PBEsol predicts that a (10-11)-oriented Bi6In12Ag surface (space group R-3) (16.2 Å film) has a vacuum work function of 3.95 eV.
BEEF-vdW predicts that the (010) surface of TaNbNi2Al4 (space group Cm) (3.8 Å film) has a vacuum work function of 4.38 eV.
SOGGA predicts that a sheet of PtNb2S4Se2 (space group C2/m) (2 layers) has a vacuum work function of 5.23 eV.
r2SCAN+SOC gives a sheet of TaWS2Se2 (space group Cm) (2 layers) (remark: doubtful) a vacuum work function of 5.88 eV.